At the r2SCAN level, SrPdCuSb₂ (space group P4/nmm, #129) shows a N(E_F) of 0.34 per eV per atom.
According to r2SCAN, Y₅ZnAl₄ (space group P4/mmm, #123) has an E_f of -0.43 eV per atom.
According to r2SCAN+rVV10, La₂BiAs (space group P6₃/mmc, #194) has an average La Bader charge of 1.61 e, an average Bi Bader charge of -1.49 e and an average As Bader charge of -1.73 e.
According to r2SCAN, Ti₂AgZn (space group P4/mmm, #123) has a R at λ = 450 nm of 53 %, a R at λ = 550 nm of 51 %, a R at λ = 633 nm of 50 % and a R at λ = 650 nm of 50 %.
At the r2SCAN level, Li₃Pa₂PuSe₆ (space group C2/m, #12) shows an energy separation to the next valence band of the same spin of 0.00 eV.
At the r2SCAN level, GdMo₂Al₄ (space group I4/mmm, #139) shows an average Gd Bader charge of 1.33 e, an average Mo Bader charge of -0.83 e and an average Al Bader charge of 0.08 e.
At the r2SCAN level, ZrVB₂ (space group Amm2, #38) shows a magnetic moment per atom of 0.00 Bohr magnetons per atom.
According to r2SCAN, Sr5CaMg4 (space group P4/mmm) has an elastic tensor component C11 of 28.2 GPa, an elastic tensor component C12 of 13.7 GPa, an elastic tensor component C13 of 15.0 GPa, an elastic tensor component C33 of 25.5 GPa, an elastic tensor component C44 of 18.5 GPa and an elastic tensor component C66 of 17.5 GPa.
According to r2SCAN, ScRhPdBi (space group F-43m, #216) has an occupation n_3d per Sc atom of 1.7, an occupied Sc 3d band center relative to the Fermi level of -2.57 eV, an occupation n_4d per Rh atom of 8.6, an occupied Rh 4d band center relative to the Fermi level of -2.22 eV, an occupation n_4d per Pd atom of 9.4 and an occupied Pd 4d band center relative to the Fermi level of -3.42 eV.
At the r2SCAN level, Pd5ZnAs (space group P4/mmm) shows a N(E_F) of 0.31 per eV per atom.
According to r2SCAN, AuRh₂Te₄ (space group C2/m, #12) has a color coordinate L* of 79, a CIELAB red-green coordinate a* of -3, a b* (CIELAB color) of 6 and a C*_ab of 7.
At the r2SCAN+rVV10 level, K₃LiU₂S₆ (space group C2/m, #12) shows a N(E_F) of 0.18 per eV per atom.